DFT results

compound; symmetry; system; functional; remark; result
rhombohedral Ge1 Mg2 O6 Ti1; R3; lattice fixed to that of Mg2SnGeO6; vdW-DF-cx; -; calculated bandgap 2.95 eV
monoclinic O8 Pb1 Si1 Sn2; P2; -; r2SCAN; -; calculated bandgap 1.46 eV
tetragonal Al2 As1 P1; P-4m2; under +5.4% shear between [100] and [001]; PBE; -; "strain-induced change in total energy 11.22 meV atom⁻¹; shear stress σs 3.003 GPa"
AlBN2; R3m; -; PET-OMat-S (machine-learned potential); -; formation enthalpy -0.98 eV per atom
trigonal K3 Na1 O6 Te2; P-3; -; SevenNet-0 (machine-learned potential); -; atomic volume 19.6 Å³/atom
monoclinic Sn2ZnO3 (tin zinc oxide); C2/m; -; HSE06@PBE; -; calculated bandgap 1.97 eV
tetragonal Sr2TiRuO6 (strontium titanium ruthenium oxide); P4/mmm; (001) biaxial strain, ε = +0.8%; PBEsol; doubtful; "DOS spin polarization near EF 16.12 %; largest single-site spin moment (m_max) 0.316 μ_B"
hexagonal TaNbC2 (tantalum niobium carbide); P-6m2; -; PET-MAD-S 1.6 (machine-learned potential); -; "Voigt–Reuss–Hill shear modulus 109.5 GPa; VRH Young's modulus 286.1 GPa; VRH Poisson's ratio 0.306; polycrystalline longitudinal sound velocity 6.437 km s⁻¹; polycrystalline transverse sound velocity 3.405 km s⁻¹; θD from the mean sound velocity 480.8 K"
monoclinic Hf2ZrTiO8 (hafnium zirconium titanium oxide); P2; -; MACE-MPA-0 (machine-learned potential); -; formation enthalpy -3.53 eV per atom
germanium monoselenide; -; 2D slab, biaxial strain ε∥ = +0.75%; r2SCAN+rVV10; -; hole effective mass mh* harmonically averaged over directions 0.198 m0
orthorhombic Ge1 Se2 Sn1; Pmn21; (010) biaxial strain, ε = +3.6%; rev-vdW-DF2; -; "strain-induced change in total energy 14.38 meV atom⁻¹; ⟨σ∥⟩ (tension positive) 2.349 GPa"
HfGeO4; P-4m2; -; HSE06; -; calculated direct gap Eg,dir 2.762 eV